Computed values

Within r2SCAN+rVV10, a polar o-phase (Pca21) ZrO2 (010) film with 6 layers of metal ions and vacuum on both sides (polar c axis, coverage of 1 NH3 per 27 Å² on each face) (remark: not checked against measurements; the bare film is only metastable; sensitive to the arrangement of H) is found to have a ΔIP vs. bare film (bulk VBM reference, mean of both surfaces) of -1.98 eV.
A Zn atom (bonded to 4 O; 3.04 Å from the defect) at interstitial H (charge -1; as H on metal; nearest metals In at 1.8 Å, Zn at 2.4 Å, Zn at 2.5 Å, In at 2.8 Å and Zn at 3.0 Å) in amorphous In-Ga-Zn-O (In:Ga:Zn = 2:1:3) was studied in LAK on r2SCAN geometries (remark: such values missed their lab check; a learned potential made the glass; usually not the lowest form at this charge), where its ⁶⁷Zn quadrupole coupling constant (C_Q) equals -26.2 MHz.
Within r2SCAN+rVV10, the reaction Zr(acac)3* + F* → Zr vacancy + ZrF(acac)3(g) at a top Zr atom (originally bonded to 6 F; already out on the surface, 6.4 Å from its lattice site) on fluorinated m-ZrO2(-111) with 18.0 F/nm² (restructured surface, 1.33 nm² supercell) (remark: not checked against measurements; crowded by its periodic images; the surface has many rebuilt forms, and lower ones may exist; the surface is metastable, as it has a lower form) is found to have a desorption energy of the volatile etch product of 3.99 eV.
solid Re(C5HMe4)O3 (C5HMe4 has SMILES Cc1c(C)c(C)[cH-]c1C) (molecular crystal, space group P21/c) was studied in r2SCAN+rVV10//rev-vdW-DF2 (remark: the same calculation in rev-vdW-DF2 missed its lab check on differences between like compounds; melting and decomposition are ignored), where its log10 vapour pressure (Pa) at 25 °C equals -6.3, its log10 vapour pressure (Pa) at 125 °C equals -0.6, its log10 vapour pressure (Pa) at 175 °C equals 1.3, its log10 vapour pressure (Pa) at 225 °C equals 2.7 and its sublimation temperature T_sub at a vapour pressure of 1 mmHg equals 476 K.
Within HSE06 on r2SCAN geometries, a Ga atom (bonded to 4 O and 1 H; to 4 O without the defect; 1.92 Å from the defect) at an O vacancy holding one H (charge -1; as H on metal; the missing O was bonded to 1 In and 2 Ga; nearest metals In at 1.8 Å, Ga at 1.8 Å, Ga at 2.4 Å, Ga at 3.2 Å and Ga at 3.3 Å) in amorphous In-Ga-Zn-O (In:Ga:Zn = 1:4:1) (remark: such values missed their lab check; a learned potential made the glass; metals trap two of the electrons, and in HSE06 such forms are almost never as stable as charge +1) is found to have a gallium-71 quadrupolar coupling C_Q of -14.6 MHz.
Within r2SCAN+rVV10, a Te atom (in C5H14OSbSiTe; bonded to Si and Sb) of the adsorbed product of the step O-Sb(OEt)2* + Te(SiMe3)2 → O-Sb(OEt)(Te(SiMe3))* + SiMe3(OEt) (earlier: Sb(OEt)3 binds at O-H and loses OEt as EtOH) on α-cristobalite SiO2(101) with 4.9 single silanols per nm² (coverage 0.61 per nm²) (remark: the product may have lower forms) is found to have a r(Te-Si) of 2.54 Å, a r(Te-Sb) of 2.76 Å and a z − z(top heavy atom of the adsorbate-free surface) of 2.6 Å.
Within DFT (r2SCAN), an O atom (bonded to 4 In; to 3 In without the defect; 3.64 Å from the defect) at an O vacancy with one H 2.6 Å away (charge -1; as H on metal; the missing O was bonded to 4 In; the metals nearest to the vacant site are In at 1.8 Å, In at 2.1 Å, In at 2.3 Å, In at 3.0 Å and In at 3.9 Å) in amorphous-phase In2O3 (remark: such values missed their lab check; a learned potential made the glass; it may ionize in a larger cell; metals trap two of the electrons, and in HSE06 such forms are almost never as stable as charge +1) is found to have an oxygen-17 quadrupolar coupling C_Q of -3.00 MHz and a quadrupolar asymmetry of 0.51.
Within PBEsol on HSE06 geometries, an N dangling bond (backed by two Si) with added F (charge 0; 2.1 Å into the amorphous SiO2 from the interface; nearest its centre are F at 0.7 Å, N at 0.7 Å and Si at 2.1 Å) in a stack of nitrided SiO2 on Si(001) (remark: atoms' shifts narrowly missed their lab check; one small model of the interface) is found to have an initial-state Si 2p BE with the defect minus that without it, for one atom 3.4 Å from the defect center of -0.11 eV, an initial-state Si 2p BE with the defect minus that without it, for one atom 3.5 Å from the defect center of 0.05 eV, an initial-state Si 2p BE with the defect minus that without it, for one atom 3.6 Å from the defect center of -0.10 eV and an initial-state Si 2p BE with the defect minus that without it, for one atom 4.0 Å from the defect center of -0.05 eV.
A Cu substitutional on Zn adjacent to the Li interstitial in wurtzite OZn [P6_3mc, no. 186] (charge 0, Cs symmetry, local vibrational mode: the 4th highest of 7) was studied in DFT (r2SCAN) (remark: may lie within the host's longitudinal optical band), where its proportion of the vibrational mode's kinetic energy localised on the lithium of the defect equals 0.27, its KE(O)/KE(mode) for O at 1.85 Å from defect Li (higher ratio of 2 such atoms) equals 0.15, its kinetic energy distribution (KED) fraction for the more weakly contributing of 2 O atoms located 1.85 Å from the defect Li equals 0.14, its normalized kinetic energy distribution (KED) weight in the mode for a neighboring O atom 2.13 Å away from the defect's Li equals 0.12, its mode KE fraction on one nearby O equals 0.07 and its normalized kinetic energy distribution (KED) weight in the mode for a neighboring O atom 1.96 Å away from the defect's Li equals 0.02.
cation–anion co-doped tetragonal Hf0.5Zr0.5O2 (P42/nmc) with Y on 12.5% of cation sites and F on 6.25% of anion sites (stress-free, Hf14Zr14Y4O60F4 SQS supercell, one configuration) was studied in r2SCAN+rVV10 (remark: this method missed its lab check), where its energy referenced to the polar Pca21 structure equals 34.2 meV per formula unit.
The band of the Ga-O stretch of O bonded to Ga and Zn (mixed with the motion of the slab's own bonds; Zn-O stretch of O bonded to Ga and Zn; one mode per cell) at the reacting site after the step O-H* + O-ZnEt* → (O)2Zn* + C2H6 (earlier: ZnEt2 binds at O-H and loses Et as C2H6) on InGaZnO4 (amorphous, surface OH: 6.9 nm⁻²) (cell area 1.2 nm²) was studied in rev-vdW-DF2 (remark: one small patch, and a learned potential made the glass; the product may have lower forms), where its average bond length for the stretching mode equals 1.837 Å.
Within rev-vdW-DF2, conversion of the ring species cyclo[C(CHCHO)CHCHCHCH]* to cyclo[C(CHCH)CHCHCHCH]* with release of O* onto Rh(100) (remark: this method missed its lab check) is found to have an activation barrier relative to the adsorbed reactant of 1.29 eV and a transition-state energy referenced to the vapor-phase reactant of -3.62 eV.
S on O's site next to Ti on Hf's site in monoclinic HfO2 [P21/c] (charge +4, at a 3-fold site of O, C1 symmetry) was studied in RPBE at r2SCAN's lattice, where its interatomic distance d_S–O from the defect S, averaged over 2 adjacent O atoms equals 1.596 Å.
Pt(MeCp)Me3 adsorbed on bare W(110) (coverage 0.88 per nm², intact) was studied in rev-vdW-DF2 (remark: the same calculation in r2SCAN+rVV10 missed its lab check; partly dissociated, with a bond stretched by over 18%; at best metastable, as a reacted form is lower in r2SCAN+rVV10), where its adsorption energy (negative if bound) equals -4.07 eV.
the reaction SiH3N(CH3)2* → N(CH3)2* + SiH3* on Co/Si-terminated CoSi(100) precovered with 3.2 Me-amd per nm² (1.56 nm² cell, Me-amd: N,N'-dimethylacetamidinate) was studied in RPBE//rev-vdW-DF2 (remark: it may split as it lands; the layer has a lower arrangement that the search missed; only an estimate, as no saddle converged; the reactant is unbound in this method, so this means little), where its activation barrier relative to the adsorbed reactant equals 1.36 eV.
Within DD-PBE0 on HSE06 geometries, a Cr substitutional on B in cubic BN (charge 0, spin 3/2, about C2v symmetry, nucleus: B with 4 N at 1.49 to 1.58 Å, 2.64 Å from the atom with the most spin, mean of 2 alike) is found to have a ¹¹B Fermi contact term A_iso of 2.47 MHz, a ¹¹B anisotropic hyperfine constant b (A∥ = a + 2b) of 1.23 MHz, a boron-11 quadrupole coupling constant (QCC) of 0.34 MHz and a net unpaired spin inside the atomic Voronoi polyhedron of 0.016 electrons.
Within DFT (r2SCAN), tantalum at the Σ5 (001) twist grain boundary in face-centered cubic copper (preferred segregation site, areal solute density 1/0.64 nm⁻²) is found to have a closest Ta-Cu separation at the solute atom of 2.65 Å, a Bader charge on the Ta solute atom of 1.22 e, a m_Hirshfeld of the Ta solute of 0.00 Bohr magnetons and a Voronoi cell volume of the Ta solute of 13.8 Å^3.
Within HSE06 (partly with r2SCAN force constants) + T-matrix and Boltzmann transport, a P substitutional on O in tetragonal rutile O2Sn (orientationally averaged, 1×10²⁰ cm⁻³ defects in the +3 charge state, P displaced on relaxation into an interstitial–vacancy-like pair, without phonon–carrier scattering) (remark: the same calculation in r2SCAN missed its lab check on dopants that give free carriers) is found to have a κ_L (300 K, defect mass perturbation only) of 46.8 W m⁻¹ K⁻¹.
GaP [F-43m, no. 216] (pure shear stress on the (111) plane in the [1-10] direction) was studied in DFT (r2SCAN), where its strain energy at 1.4% shear strain equals 0.6 meV atom⁻¹, its strain energy at 3.5% shear strain equals 3.7 meV atom⁻¹, its strain energy at 7% shear strain equals 14.7 meV atom⁻¹, its strain energy at 10.5% shear strain equals 32.8 meV atom⁻¹, its strain energy at 14% shear strain equals 57.2 meV atom⁻¹ and its strain energy at 17.5% shear strain equals 87.6 meV atom⁻¹.
A Ta atom (bonded to 5 F and H) of intact adsorbed TaF5 on Si(111), with one H on each top Si atom (coverage 0.87 per nm²) was studied in r2SCAN on r2SCAN+rVV10 geometries, where its ground-state Bader charge of Ta equals 3.08 e.
Within r2SCAN ΔSCF, an O atom (bonded to 3 Al at 1.78 to 1.92 Å; 2.5 Å from the defect's centre; 3.7 Å into the amorphous Al2O3 from the electrode's outer plane) at an O vacancy (1.4 Å outside the electrode's outer plane) in a stack of W(110)/amorphous Al2O3/W(110) with an excess of 6.2 O atoms nm⁻² (remark: atoms' shifts narrowly missed their lab check; one small model of the interface; the stack has a lower, rebuilt form; the oxide's binding energies are probably too high) is found to have an O 1s BE (vs. E_F, calibrated to one measured line) of 532.03 eV.
An O atom (bonded to 3 In and 1 Zn; 3.21 Å from the defect) at an O vacancy with two H 4.1 and 4.2 Å away (charge 0; as two H on metals; the missing O was bonded to 4 In; the metals nearest to the vacant site are In at 2.3 Å, In at 2.6 Å, In at 2.6 Å, In at 2.8 Å and Zn at 3.0 Å) in amorphous In-Zn oxide (In:Zn = 1:2) was studied in HSE06 on r2SCAN geometries (remark: such values missed their lab check; a learned potential made the glass), where its oxygen-17 quadrupolar coupling C_Q equals 2.64 MHz.
The etch step SF4(g) → F (on 3 Mo) + SF3 (near the surface, with no covalent bond to it) (SF4 breaking its S-F bond) on monolayer MoS2, with one top S in 16 missing (1.40 nm² cell) was studied in transition-state theory on RPBE//r2SCAN+rVV10 (remark: not checked against measurements; the path was followed in a higher electronic state), where its common logarithm of the rate in s⁻¹ per empty site for crossing the barrier from the gas at 1 Torr and 25 °C equals -22.5, its common logarithm of the rate in s⁻¹ per empty site for crossing the barrier from the gas at 1 Torr and 250 °C equals -12.0 and its common logarithm of the rate in s⁻¹ per empty site for crossing the barrier from the gas at 1 Torr and 600 °C equals -6.2.
A Hf substitutional on Y adjacent to the H interstitial in C-type O3Y2 (charge +1, spin 1/2, on the Y site with 6 O at a mean 2.28 Å, about C1 symmetry, nucleus: O with 4 Y at 2.24 to 2.33 Å and 1 H at 2.52 Å, 2.52 Å from the atom with the most spin) was studied in hybrid DFT (HSE06) (remark: this charge is never the stable one), where its ¹⁷O principal hyperfine coupling constant (smallest in magnitude) equals -4.37 MHz, its ¹⁷O A-tensor eigenvalue of intermediate magnitude equals -4.46 MHz, its largest-magnitude principal value of the ¹⁷O hyperfine tensor equals -30.7 MHz and its core-polarization contribution to the ¹⁷O isotropic hyperfine coupling constant equals 7.29 MHz.
Within DFT (r2SCAN), an O atom (bonded to 2 In and 2 Zn; 2.83 Å from the defect) at an O vacancy (charge 0; the missing O was bonded to 4 Zn; nearest metals Zn at 1.5 Å, Zn at 1.6 Å, Zn at 1.7 Å, Zn at 2.9 Å and Zn at 3.2 Å) in amorphous In-Ga-Zn oxide (In:Ga:Zn = 5:1:6) (remark: such values missed their lab check; a learned potential made the glass) is found to have an oxygen-17 quadrupolar coupling C_Q of 2.08 MHz and a quadrupolar asymmetry of 0.45.
the reaction CH3CH* → CH3* + CH* on Al/Cu-terminated θ-CuAl2(101) was studied in rev-vdW-DF2 (remark: this method missed its lab check; the surface itself rearranges), where its activation barrier relative to the adsorbed reactant equals 1.61 eV.
Within DFT (r2SCAN), Si_In substitutional defect in the In core of a pure-edge Lomer dislocation in InP [F-43m, no. 216] (Burgers vector 1/2⟨110⟩, line along ⟨110⟩, glide plane (001), core structure: 5/7 ring, one defect per 16.7 Å of line) (remark: this method missed its lab check in Si; includes the potential of a charged line, which depends on the cell; the crystal between the cell's cores is strongly sheared) is found to have a defect–dislocation interaction energy, attraction counted as positive, Fermi energy 0.37 eV above the valence band edge of 1.44 eV and a defect–dislocation interaction energy, attraction counted as positive, Fermi energy 0.61 eV above the valence band edge of 1.44 eV.
Within ωB97M-V//ωB97X-D3(BJ), the gas-phase dissociative electron attachment e⁻ + AlCl2(iPr-amd) → AlCl2 + iPr-amd⁻ (iPr-amd: N,N'-diisopropylacetamidinato) (remark: not checked against measurements) is found to have a minimum energy thermochemically required for the reaction at 0 K of 3.62 eV.
Within DFT (r2SCAN), a Zn atom (bonded to 4 O at 1.93 to 2.00 Å) in amorphous Ga-Zn oxide (Ga:Zn = 2:1) (defect-free, quenched sample 5) (remark: such values missed their lab check; a learned potential made the glass; the sign means little, as η is near 1) is found to have a ⁶⁷Zn quadrupole coupling constant (C_Q) of -8.2 MHz and a quadrupolar asymmetry of 0.90.
Within PBEsol ΔSCF on r2SCAN+rVV10 geometries, a C atom (in a molecule with no bond to the surface; bonded to 3 H and C; one of 8 alike) of intact adsorbed Hf(NEt2)4 on (0001) surface of β-Si3N4 with NH2 and NH coverages of 6.0 and 6.0 nm⁻² (adsorbed at an areal density of 0.67/nm²) (remark: its lab check passed, but had no case like this) is found to have a binding energy E_b of the carbon 1s level with respect to the vacuum level of the surface without adsorbates (calibrated to one measured line) of 289.16 eV.
A Cl atom (bonded to B, and to Al of the surface; one of 2 alike) of intact adsorbed BCl3 on bare a-Al2O3 (adsorbed at an areal density of 0.90/nm²) was studied in r2SCAN+rVV10 (remark: one small patch, and a learned potential made the glass; at best metastable, as a reacted form is lower; a bond of the surface opens), where its r(Cl-B) equals 1.97 Å, its length of the Cl-Al bond to the substrate equals 2.42 Å and its z − z(top heavy atom of the adsorbate-free surface) equals 1.6 Å.
Within rev-vdW-DF2, the reaction SiH2Cl2* → SiHCl2* + H* on Si-terminated PtSi(011) (axes b < a < c) precovered with 6.3 Cl per nm² (1.58 nm² cell) (remark: this method missed its lab check on clean surfaces' barriers; the surface itself rearranges; it binds differently on the clean surface) is found to have a transition-state energy relative to that on the clean surface, both referenced to the gas phase of 0.70 eV.